DFT results

[r2SCAN+U] NiInAlO4 [Imma]: mass density = 5.81 g cm⁻³
[r²SCAN] YSbSe [P4/nmm]: mass density = 6.31 g cm⁻³, energy relative to competing phases = 5 meV/atom, cohesive energy = 4.59 eV per atom, D(E_F) = 0.07 per eV per atom
[r2SCAN+rVV10] Cu4Bi2O [P2_1]: volume per atom = 18.0 Å^3/atom
[r²SCAN] HfV6Rh [P1]: total magnetic moment per atom = 0.01 μB/atom
[HSE06] Cu2MnWTe5 [P-42_1m]: computed energy gap = 1.24 eV
[derived from DFT (r2SCAN)] ZnGe2(NH3)2(CH3)2S4 [I212121], start: r²SCAN: r²SCAN bandgap before the G₀W₀ correction = 3.41 eV
[r2SCAN+rVV10] CdTeO3 [Pnma]: formation energy per atom = -1.28 eV per atom; vs experimental value: CdTeO3 (phase not stated): formation enthalpy = -645.6 kJ/mol (crystalline)
[r2SCAN+U] KCo(HCO2)3 [C2/c]: mass density = 2.36 g cm⁻³, energy relative to competing phases = 117 meV/atom
[r2SCAN+U] GaTi3O6 [I-42d]: formation energy per atom = -2.86 eV per atom
[r2SCAN0] BeF2 [P2_1/c]: computed energy gap = 11.89 eV
[r2SCAN+DMFT at 600 K with a fixed double counting] LaVMnB6 [Imm2], double counting: fixed, bands: r2scan, kelvin: 600: share of the density of states projected onto magnetic ions at the poorer gap edge in dynamical mean-field theory (0 if there is no gap or a wide band sets it) = 0.00 %
[HSE06] Sr2Ag2O3 [Fdd2]: computed energy gap = 3.25 eV